Calculated properties

a single Au adatom at an A step (with a square microfacet) of Cu(111) | transition-state theory on RPBE with r2SCAN+rVV10's prefactor (remark: the same calculation in r2SCAN+rVV10 missed its lab check on barriers; only a scale, as the barrier is under 3 kT) | terrace hopping rate per path at 25 °C: 9.4e+10 s⁻¹ | terrace hopping rate per path at 100 °C: 1.6e+11 s⁻¹ | terrace hopping rate per path at 250 °C: 2.8e+11 s⁻¹ | terrace hopping rate per path at 400 °C: 3.8e+11 s⁻¹
isolated Rh adatom at an In-alloyed A-type step edge on Rh(111) (In in alternate edge sites) | transition-state theory on RPBE with PBEsol's prefactor (remark: the same calculation in r2SCAN+rVV10 missed its lab check on barriers; the added element's arrangement is assumed; only a scale, as the barrier is under 3 kT) | terrace hopping rate per path at 400 °C: 2e+11 s⁻¹
single Ir adatom at a B-type step on Ir(111) with Mg in every other edge site | transition-state theory on r2SCAN+rVV10 (remark: this method missed its lab check on barriers; the adatom is metastable, as it's lower once it enters or rearranges the surface; the added element's arrangement is assumed) | terrace hopping rate per path at 25 °C: 120000 s⁻¹ | terrace hopping rate per path at 100 °C: 3.6e+06 s⁻¹ | terrace hopping rate per path at 250 °C: 1.7e+08 s⁻¹ | terrace hopping rate per path at 400 °C: 1.4e+09 s⁻¹